β-Ga2O3 in C2/m, Zr on Ga's site next to a vacancy of O, on the Ga site with 6 O neighbours at a mean 2.00 Å and the O site with 3 Ga neighbours at a mean 1.87 Å, net spin 1 μB at charge +2 and 0 μB at charge +1, in a metastable form at charge +2 | HISS (remark: one charge is never the lowest (negative U); the pair isn't bound at some charges; such values missed their lab check) | relaxation energy (charge +2, from the geometry of charge +1) 1.47 eV | Huang Rhys factor (charge +2, from the geometry of charge +1) 53 | effective phonon energy (charge +2, along the +2/+1 configuration coordinate) 24 meV | relaxation energy (charge +1, from the geometry of charge +2) 1.62 eV | Huang Rhys factor (charge +1, from the geometry of charge +2) 48 | effective phonon energy (charge +1, along the +2/+1 configuration coordinate) 30 meV
rutile SnO2(110), hydroxylated with 4.7 terminal OH/nm² and 4.7 bridging OH/nm², reaction O-H* + O-SnCl3* → (O)2SnCl2* + HCl (later ligand exchange; following O-H* + SnCl4 → O-SnCl3* + HCl; the grafted Sn is bonded to one O and one OH of the surface), 1.29 nm² cell | transition-state theory on RPBE//r2SCAN+rVV10 (remark: r2SCAN+rVV10 missed its lab check on barriers; sensitive to the slab's thickness) | log10 of the rate constant of crossing the barrier in s⁻¹ (100 °C) 1.5 | log10 of the rate constant of crossing the barrier in s⁻¹ (200 °C) 3.8 | log10 of the rate constant of crossing the barrier in s⁻¹ (300 °C) 5.3 | log10 of the rate constant of crossing the barrier in s⁻¹ (400 °C) 6.4
non-crystalline In–Ga–Zn oxide with [In]:[Ga]:[Zn] = 5:1:6, Ga atom (bonded to 4 O; 2.71 Å from the defect) at interstitial H (charge +1; as a hydroxyl; nearest metals Zn at 2.4 Å, Zn at 2.4 Å, In at 2.6 Å, Ga at 2.7 Å and In at 2.9 Å) | r2SCAN meta-GGA (remark: such values missed their lab check; a learned potential made the glass) | quadrupole coupling C_Q of ⁷¹Ga 8.9 MHz | field-gradient asymmetry η 0.62
Os2Al3 in I4/mmm, suspended (001)-oriented film, 0.71 nm in thickness,, 5 atomic layers, both faces Al-terminated and cut 1.26 Å above the next Os layer, 300 K, current along [110] | PBEsol on rescaled r2SCAN geometries (remark: not checked against measurements) | ballistic conductance per width 4.34 G₀/nm | ballistic conductance per cross-sectional area 0.476 ×10¹⁵ S/m² | ratio to the bulk's ballistic conductance per area 0.821 | ratio to the bulk's conductivity (at the same constant relaxation time) 1.00